Task: estimate the r2SCAN+DMFT at 600 K with a fixed double counting result for GeNb₈ in Fmmm.
Answer: magnetic ions' share of the states at the poorer edge of the gap by DMFT, taken as 0 if there is no gap or a wide band sets it 0.00 %

Q: What does r²SCAN give for Nb₅S₁₂ScTi₂ in P321?
A: The volume is 18.4 Å³/atom.

Task: estimate the r²SCAN result for CaNiAu5As3 in Pca21.
Answer: energy of formation -0.19 eV/atom

Task: estimate the r²SCAN result for a LiNbRu₂(331) slab in Fm-3m.
Answer: surface energy 2.27 J/m2

Task: estimate the r²SCAN result for Sr2FeAuS4 in C2/c.
Answer: density 4.67 g/cm³, energy above competing phases 26 meV/atom and cohesive energy 4.35 eV/atom

Task: estimate the diffusion Monte Carlo on cohesion (with LDA's fixed nodes, against r2SCAN+rVV10) result for ZrSe₃ (zirconium triselenide) in P2₁/m.
Answer: correction by diffusion Monte Carlo to the cohesive energy -0.13 eV per atom

Q: What does r²SCAN give for MnGa2Al in C2/m (no spin)?
A: The calculated least direct gap is 0.48 eV.

Q: What does r2SCAN+rVV10 give for FeMgNiSe₄Sn in P2₁/m?
A: The volume is 22.1 Å³/atom.